First-principles data

substrate-free Hf₀.₅Zr₀.₅O₂ film 6 cation layers thick, cut parallel to the (001) plane of the monoclinic P21/c crystal, Hf and Zr alternating by plane, 2×1 in-plane cell, bare surfaces, substitutional Y on Hf (2) and O vacancies (1) per 53 Å² cell, dopants in the outermost cation layer at the face with the lower undoped vacuum level | r2SCAN+rVV10 (remark: not checked against measurements; the k-mesh can miss a band edge) | ionisation potential at the surface with the higher vacuum level before doping: 7.83 eV | IP (face with the lower vacuum level prior to doping): 6.66 eV | EA, face with the higher undoped vacuum level: 3.76 eV | EA at the face with the lower vacuum level prior to doping: 2.59 eV | theoretical electronic band gap (counting any surface states): 4.1 eV
free-standing (100)-oriented anatase TiO₂ film (I41/amd, 8 cation layers thick), 2 × (one O → 2 Cl) per face, 2×1 cell, 72 Å² | r2SCAN+rVV10 (remark: not checked against measurements; the k-mesh can miss a band edge) | energy from the valence band maximum to the vacuum level (average of both surfaces): 8.48 eV | mean electron affinity of the two faces: 5.83 eV | theoretical electronic band gap (counting any surface states): 2.6 eV
a free-standing (101) film of 6 cation layers cut from tetragonal (P42/nmc) ZrO2, indexed on a 3.6 × 3.6 × 5.2 Å cell, bare, doped with 1 Mg for Zr and 1 O vacancy per 45 Å² cell, dopants in the middle layers | one-shot HSE06 on r2SCAN+rVV10 orbitals and geometries (remark: not checked against measurements; the doped film is only metastable; the k-mesh can miss a band edge) | ionization potential (IP) at the face with the higher vacuum level: 7.90 eV | E_vac − E_VBM at the surface with the lower E_vac: 7.55 eV | electron affinity of the surface with the higher vacuum level: 2.46 eV | EA (lower-vacuum-level face): 2.11 eV | theoretical electronic band gap (counting any surface states): 5.4 eV
freestanding (111)-oriented HfO₂ thin film 6 cation layers thick, cut from the ferroelectric orthorhombic Pca2_1 phase, [001] polar axis, 1×2 in-plane cell, 2 × (OH⁻ added to the positive side, H⁺ to the negative side), 2 × Hf→Al substitution and 1 × O vacancy in each 90 Å² cell, dopants at mid-thickness | one-shot HSE06 on r2SCAN+rVV10 orbitals and geometries (remark: not checked against measurements; sensitive to the arrangement of H; the k-mesh can miss a band edge) | ionisation energy EI on the P+ side: 7.22 eV | ionisation energy at the polarisation's negative face: 6.77 eV | χ (P⁺ surface): 1.62 eV | depth of the conduction band minimum below the vacuum level of the negative polar face: 1.17 eV | theoretical electronic band gap (counting any surface states): 5.6 eV